a (102)-oriented tetragonal ordered AlSb0.5P0.5 surface (I-42d) was studied in the study of adsorption in HSE06 (starting from r2SCAN+rVV10's structures), where its E_ads(O) from HSE06 equals 0.19 eV, its E_ads(S) from HSE06 equals -0.38 eV and its difference in adsorption energies (O minus S) at the HSE06 level equals 0.56 eV.
Within hybrid DFT (HSE06), trigonal Sr2Bi2S5 (P-3m1) is found to have a calculated energy band gap of 1.98 eV.